DFT results

An O atom (bonded to 4 In; 3.07 Å from the defect) at an O vacancy holding one H (charge -1; as H on metal; the missing O was bonded to 4 In; nearest metals In at 1.7 Å, In at 2.4 Å, In at 2.4 Å, In at 2.8 Å and Zn at 3.4 Å) in amorphous In-Zn mixed oxide with a molar In-to-Zn ratio of 5:1 was studied in DFT-r2SCAN (remark: such values missed their lab check; a learned potential made the glass; metals trap two of the electrons, and in HSE06 such forms are almost never as stable as charge +1), where its ¹⁷O quadrupolar coupling constant C_Q equals 2.95 MHz and its asymmetry η_Q of the quadrupole coupling tensor equals 0.42.
An O atom (bonded to 1 In, 2 Ga and 1 Zn; 3.69 Å from the defect) at an O vacancy holding two H (charge +2; as one H on metal and a hydroxyl; the missing O was bonded to 2 In and 1 Ga; nearest metals Ga at 1.8 Å, In at 2.1 Å, In at 2.5 Å, Ga at 2.9 Å and Zn at 3.1 Å) in amorphous In-Ga-Zn-O (In:Ga:Zn = 2:3:1) was studied in HSE06 on r2SCAN geometries (remark: such values missed their lab check; a learned potential made the glass), where its ¹⁷O quadrupolar coupling constant C_Q equals -1.35 MHz.
Within LAK on r2SCAN geometries, an O atom (bonded to 2 Ga and 1 Zn; 3.32 Å from the defect) at interstitial H (charge +1; as a hydroxyl; nearest metals Ga at 2.3 Å, Ga at 2.4 Å, Ga at 2.5 Å, Ga at 2.6 Å and Ga at 3.4 Å) in amorphous Ga-Zn mixed oxide with a molar Ga-to-Zn ratio of 5:1 (remark: such values missed their lab check; a learned potential made the glass; includes a lasting rearrangement of the glass) is found to have a ¹⁷O quadrupolar coupling constant C_Q of 4.79 MHz.
Within DFT-r2SCAN, an O atom (bonded to 1 Ga and 3 Zn; 2.74 Å from the defect) at an O vacancy (charge 0; the missing O was bonded to 1 Ga and 3 Zn; nearest metals Ga at 1.4 Å, Zn at 1.7 Å, Zn at 1.8 Å, Zn at 2.5 Å and Zn at 3.5 Å) in amorphous In-Ga-Zn-O (In:Ga:Zn = 1:3:6) (remark: such values missed their lab check; a learned potential made the glass) is found to have a ¹⁷O quadrupolar coupling constant C_Q of -3.02 MHz and an asymmetry η_Q of the quadrupole coupling tensor of 0.68.
Within HSE06 on r2SCAN geometries, an O atom (bonded to 4 In; 2.46 Å from the defect) at an O vacancy holding one H (charge +1; as H on metal; the missing O was bonded to 3 In and 1 Zn; nearest metals In at 2.2 Å, In at 2.3 Å, Zn at 2.7 Å, In at 2.7 Å and Zn at 3.6 Å) in amorphous In-Ga-Zn-O (In:Ga:Zn = 10:1:1) (remark: such values missed their lab check; a learned potential made the glass; the sign means little, as η is near 1) is found to have a ¹⁷O quadrupolar coupling constant C_Q of -3.09 MHz.
An O atom (bonded to 3 In and 1 Ga at 1.99 to 2.25 Å) in amorphous In-Ga mixed oxide with a molar In-to-Ga ratio of 2:1 (no defects, quench #4) was studied in HSE06 on r2SCAN geometries (remark: such values missed their lab check; a learned potential made the glass), where its ¹⁷O quadrupolar coupling constant C_Q equals 2.68 MHz.
An O atom (bonded to 2 In, 1 Ga and 1 Zn; 2.72 Å from the defect) at an O vacancy (charge 0; the missing O was bonded to 3 In and 1 Zn; nearest metals In at 1.9 Å, Zn at 1.9 Å, In at 2.1 Å, In at 3.2 Å and Zn at 3.5 Å) in amorphous In-Ga-Zn-O (In:Ga:Zn = 3:2:1) was studied in LAK on r2SCAN geometries (remark: such values missed their lab check; a learned potential made the glass; it may ionize in a larger cell), where its ¹⁷O quadrupolar coupling constant C_Q equals 3.54 MHz.
An O atom (bonded to 1 In and 2 Ga; 3.05 Å from the defect) at an O vacancy holding one H (charge +1; as H on metal; the missing O was bonded to 3 Ga; nearest metals Ga at 1.9 Å, Ga at 1.9 Å, Ga at 2.6 Å, In at 3.2 Å and Ga at 3.3 Å) in amorphous In-Ga mixed oxide with a molar In-to-Ga ratio of 1:2 was studied in LAK on r2SCAN geometries (remark: such values missed their lab check; a learned potential made the glass), where its ¹⁷O quadrupolar coupling constant C_Q equals 5.67 MHz.
Within DFT-r2SCAN, an O atom (bonded to 4 Zn; 3.54 Å from the defect) at an O vacancy (charge +2; the missing O was bonded to 3 Zn; nearest metals Zn at 2.1 Å, Zn at 2.2 Å, Zn at 2.8 Å, Zn at 2.8 Å and Zn at 3.2 Å) in amorphous In-Zn mixed oxide with a molar In-to-Zn ratio of 1:2 (remark: such values missed their lab check; a learned potential made the glass) is found to have a ¹⁷O quadrupolar coupling constant C_Q of 2.34 MHz and an asymmetry η_Q of the quadrupole coupling tensor of 0.76.
An O atom (bonded to 4 Zn at 1.96 to 2.03 Å) (the highest in coupling of 3 such) in amorphous Ga-Zn mixed oxide with a molar Ga-to-Zn ratio of 1:5 (no defects, quench #7) was studied in DFT-r2SCAN (remark: such values missed their lab check; a learned potential made the glass), where its ¹⁷O quadrupolar coupling constant C_Q equals -2.32 MHz and its asymmetry η_Q of the quadrupole coupling tensor equals 0.46.
An O atom (bonded to 1 In, 1 Ga and 1 Zn; 3.39 Å from the defect) at an O vacancy with one H 3.4 Å away (charge -1; as H on metal; the missing O was bonded to 3 In and 1 Ga; the metals nearest to the vacant site are Ga at 1.5 Å, Zn at 1.9 Å, Ga at 2.2 Å, Zn at 3.2 Å and Ga at 3.3 Å) in amorphous InGaZnO₄ (a-InGaZnO₄) was studied in LAK on r2SCAN geometries (remark: such values missed their lab check; a learned potential made the glass; metals trap two of the electrons, and in HSE06 such forms are almost never as stable as charge +1), where its ¹⁷O quadrupolar coupling constant C_Q equals 3.95 MHz.
Within LAK on r2SCAN geometries, an O atom (bonded to 1 In and 3 Zn; 2.95 Å from the defect) at interstitial H (charge -1; as a hydroxyl; nearest metals Zn at 2.3 Å, Zn at 2.4 Å, Zn at 2.4 Å, In at 2.7 Å and Zn at 2.8 Å) in amorphous In-Zn mixed oxide with a molar In-to-Zn ratio of 1:3 (remark: such values missed their lab check; a learned potential made the glass; it may ionize in a larger cell; metals trap two of the electrons, and in HSE06 such forms are almost never as stable as charge +1; includes a lasting rearrangement of the glass; the sign means little, as η is near 1) is found to have a ¹⁷O quadrupolar coupling constant C_Q of -2.58 MHz.
An O atom (bonded to 2 Ga and 2 Zn; 3.90 Å from the defect) at an O vacancy (charge +2; the missing O was bonded to 2 In and 1 Zn; nearest metals In at 2.3 Å, Zn at 2.6 Å, Zn at 2.8 Å, In at 2.9 Å and Zn at 3.2 Å) in amorphous In-Ga-Zn-O (In:Ga:Zn = 2:1:2) was studied in LAK on r2SCAN geometries (remark: such values missed their lab check; a learned potential made the glass), where its ¹⁷O quadrupolar coupling constant C_Q equals 1.77 MHz.
Within HSE06 on r2SCAN geometries, an O atom (bonded to 1 In and 3 Zn; 2.40 Å from the defect) at an O vacancy with one H 2.4 Å away (charge -1; as H on metal; the missing O was bonded to 1 In and 2 Zn; the metals nearest to the vacant site are Zn at 1.5 Å, Zn at 1.6 Å, In at 2.4 Å, Zn at 2.8 Å and Zn at 2.9 Å) in amorphous In-Ga-Zn oxide (In:Ga:Zn = 5:1:6) (remark: such values missed their lab check; a learned potential made the glass; it may ionize in a larger cell; metals trap two of the electrons, and in HSE06 such forms are almost never as stable as charge +1) is found to have a ¹⁷O quadrupolar coupling constant C_Q of -2.02 MHz.
Within HSE06 on r2SCAN geometries, an O atom (bonded to 3 In and 1 Ga; 2.61 Å from the defect) at an O vacancy (charge +2; the missing O was bonded to 3 In and 1 Ga; nearest metals In at 2.1 Å, Ga at 2.2 Å, In at 2.3 Å, In at 2.6 Å and Ga at 3.4 Å) in amorphous In-Ga mixed oxide with a molar In-to-Ga ratio of 1:1 (remark: such values missed their lab check; a learned potential made the glass) is found to have a ¹⁷O quadrupolar coupling constant C_Q of 2.48 MHz.
Within HSE06 on r2SCAN geometries, an O atom (bonded to 3 Ga; 3.70 Å from the defect) at interstitial H (charge -1; as H on metal; nearest metals Ga at 1.7 Å, Zn at 1.9 Å, Ga at 2.5 Å, Ga at 2.6 Å and Ga at 3.2 Å) in amorphous In-Ga-Zn-O (In:Ga:Zn = 1:4:1) (remark: such values missed their lab check; a learned potential made the glass; usually not the lowest form at this charge) is found to have a ¹⁷O quadrupolar coupling constant C_Q of 5.38 MHz.
Within LAK on r2SCAN geometries, an O atom (bonded to 1 Ga and 3 Zn; to 1 Ga and 2 Zn without the defect; 3.47 Å from the defect) at interstitial H (charge -1; as a hydroxyl; nearest metals Ga at 2.4 Å, Ga at 2.5 Å, Zn at 2.8 Å, Ga at 2.8 Å and Zn at 3.3 Å) in amorphous Ga-Zn mixed oxide with a molar Ga-to-Zn ratio of 1:2 (remark: such values missed their lab check; a learned potential made the glass; it may ionize in a larger cell; metals trap two of the electrons, and in HSE06 such forms are almost never as stable as charge +1; includes a lasting rearrangement of the glass) is found to have a ¹⁷O quadrupolar coupling constant C_Q of -1.84 MHz.
Within LAK on r2SCAN geometries, an O atom (bonded to 4 In; 3.86 Å from the defect) at interstitial H (charge -1; as a hydroxyl; nearest metals In at 2.6 Å, In at 2.7 Å, In at 2.7 Å, In at 2.9 Å and In at 2.9 Å) in amorphous In₂O₃ (a-In₂O₃) (remark: such values missed their lab check; a learned potential made the glass; metals trap two of the electrons, and in HSE06 such forms are almost never as stable as charge +1; includes a lasting rearrangement of the glass) is found to have a ¹⁷O quadrupolar coupling constant C_Q of 1.29 MHz.
An O atom (bonded to 2 Ga and 1 Zn; 3.18 Å from the defect) at interstitial H (charge -1; as H on metal; nearest metals Zn at 1.7 Å, Ga at 1.7 Å, Ga at 2.8 Å, Ga at 3.0 Å and Ga at 3.4 Å) in amorphous Ga-Zn oxide (Ga:Zn = 2:1) was studied in DFT-r2SCAN (remark: such values missed their lab check; a learned potential made the glass; usually not the lowest form at this charge), where its ¹⁷O quadrupolar coupling constant C_Q equals 5.30 MHz and its asymmetry η_Q of the quadrupole coupling tensor equals 0.30.
Within HSE06 on r2SCAN geometries, an O atom (bonded to 4 In; 3.41 Å from the defect) at an O vacancy (charge +2; the missing O was bonded to 2 In and 1 Ga; nearest metals Ga at 1.8 Å, In at 2.0 Å, In at 2.5 Å, In at 3.4 Å and Zn at 3.5 Å) in amorphous In-Ga-Zn-O (In:Ga:Zn = 3:1:1) (remark: such values missed their lab check; a learned potential made the glass; includes a lasting rearrangement of the glass; the sign means little, as η is near 1) is found to have a ¹⁷O quadrupolar coupling constant C_Q of 0.88 MHz.
An O atom (bonded to 3 Ga; 2.57 Å from the defect) at an O vacancy holding one H (charge -1; as H on metal; the missing O was bonded to 3 Ga; nearest metals Ga at 1.7 Å, Ga at 1.8 Å, Ga at 2.2 Å, In at 3.2 Å and Ga at 3.4 Å) in amorphous In-Ga mixed oxide with a molar In-to-Ga ratio of 1:5 was studied in LAK on r2SCAN geometries (remark: such values missed their lab check; a learned potential made the glass; metals trap two of the electrons, and in HSE06 such forms are almost never as stable as charge +1), where its ¹⁷O quadrupolar coupling constant C_Q equals 6.19 MHz.
Within LAK on r2SCAN geometries, an O atom (bonded to 4 In; 3.68 Å from the defect) at interstitial H (charge +1; as a hydroxyl; nearest metals Zn at 2.3 Å, Zn at 2.4 Å, In at 2.7 Å, Zn at 2.9 Å and In at 2.9 Å) in amorphous In-Zn mixed oxide with a molar In-to-Zn ratio of 2:1 (remark: such values missed their lab check; a learned potential made the glass) is found to have a ¹⁷O quadrupolar coupling constant C_Q of 2.51 MHz.
An O atom (bonded to 2 In, 1 Ga and 1 Zn; 3.42 Å from the defect) at interstitial H (charge -1; as a hydroxyl; nearest metals Zn at 2.4 Å, In at 2.5 Å, Zn at 2.7 Å, In at 2.8 Å and In at 3.0 Å) in amorphous In-Ga-Zn oxide (In:Ga:Zn = 4:1:1) was studied in HSE06 on r2SCAN geometries (remark: such values missed their lab check; a learned potential made the glass; it may ionize in a larger cell; metals trap two of the electrons, and in HSE06 such forms are almost never as stable as charge +1), where its ¹⁷O quadrupolar coupling constant C_Q equals 2.80 MHz.
Within HSE06 on r2SCAN geometries, an O atom (bonded to 1 In and 2 Ga; 3.48 Å from the defect) at an O vacancy holding one H (charge +1; as H on metal; the missing O was bonded to 3 Ga; nearest metals Ga at 1.8 Å, Ga at 1.8 Å, Ga at 3.3 Å, Ga at 3.4 Å and Ga at 3.4 Å) in amorphous In-Ga-Zn oxide (In:Ga:Zn = 1:3:2) (remark: such values missed their lab check; a learned potential made the glass) is found to have a ¹⁷O quadrupolar coupling constant C_Q of 5.40 MHz.